{"formula": "TiMo₃", "sg": "Immm", "xc": "DFT (PBEsol)", "volume [Å³ per atom]": 15}
{"formula": "MgSnS₂", "sg": "P6₃mc", "xc": "r2SCAN+rVV10", "density [g/cm³]": 3.458, "mean distance to the nearest neighbour [Å]": 2.511, "lattice constant a [Å]": 3.942, "lattice constant c [Å]": 14.79, "mean distance from the Mg site to its 4 nearest neighbours [Å]": 2.442}
{"formula": "AgNCO", "sg": "Cmcm", "case": "-0.8% biaxial strain in the (010) plane", "xc": "rVV10", "lowest optical phonon at the zone centre (negative if imaginary) [cm⁻¹]": 23.26}
{"formula": "BaCuAuF₆", "sg": "C2", "xc": "DFT (PBEsol)", "bulk modulus [GPa]": 42}